Calculated properties

Crystal	Symmetry	System	Method	Remark	Surface energy per unit area [J/m^2]
Pb₃SnS₃Se	R3m	(112̄0) face, t_film = 10.4 Å	DFT (PBEsol)	doubtful: the cell's symmetry or starting geometry may have kept it from a lower structure	0.44
Ta₄Ir	I4/m	(100) face, t_film = 7.1 Å	DFT (r2SCAN)	-	2.85
Ta₂Rh	I4/mcm	(100) face, t_film = 12.5 Å	optB88-vdW	doubtful: it includes the strain energy of another functional's geometry	2.82
Ca2WO5	C2	(001) surface, 5.4 Å film	hybrid DFT (HSE06)	-	0.66
Cr₂NiB₂	Immm	(100) face, t_film = 10.6 Å	TM	doubtful: it includes the strain energy of another functional's geometry	4.38
CaFeCoC₂	I4̄m2	(100) face, t_film = 10.2 Å	DFT (PBEsol)	-	2.30
La₂PdNiCu	P2₁/m	(010) face, t_film = 6.2 Å	PET-OMat-S (machine-learned potential)	-	0.94
TaO	Pm3̄m	(110) face, t_film = 6.9 Å	HISS	doubtful: it includes the strain energy of another functional's geometry	3.16
ScCu2Si	Cmcm	(001) surface, 12.6 Å film	WC	doubtful: it includes the strain energy of another functional's geometry	2.12
K₂NaTiOF₅	I4mm	(100) face, t_film = 8.8 Å	SevenNet-l3i5 (machine-learned potential)	-	0.39
YNbN₂	Pnma	(010) face, t_film = 6.5 Å	hybrid DFT (HSE06)	doubtful: it includes the strain energy of another functional's geometry	2.02
Mg8LaSb6	R-3	(11-20) surface, 8.1 Å film	WC	doubtful: it includes the strain energy of another functional's geometry	0.80